DFT results

With RPBE//rev-vdW-DF2, we obtain for the reaction Ru(cymene)(tmm)* → Ru(cyclo[C(C(CH3)2)CHCHC(CH3)CHCH])(tmm)* + H* on Ru(0001) precovered with 5.0 H per nm² (1.59 nm² cell, cymene: p-cymene, tmm: trimethylenemethane) (remark: the search may have missed a lower arrangement of the layer; any barrier to entering the layer is left out) an energy of the transition state relative to the gas-phase reactant of 1.57 eV.
Calculations on HCOOH* → HCOO* + H* on Cp-precovered Mo(110) (2.3 Cp/nm²) (lateral cell area: 1.75 nm²) with rev-vdW-DF2 (remark: this method missed its lab check on clean surfaces' barriers; any barrier to entering the layer is left out) yield an energy of the transition state relative to the gas-phase reactant of -1.16 eV.
Calculations on the surface reaction CH3OH_ads → CH3O_ads + H_ads on Rh(111) with 6.0 × 10¹⁴ cm⁻² of preadsorbed CO (lateral cell area: 1.01 nm²) with optB88-vdW//rev-vdW-DF2 (remark: the same calculation in rev-vdW-DF2 missed its lab check on clean surfaces' barriers; any barrier to entering the layer is left out) yield an energy of the transition state relative to the gas-phase reactant of 0.08 eV.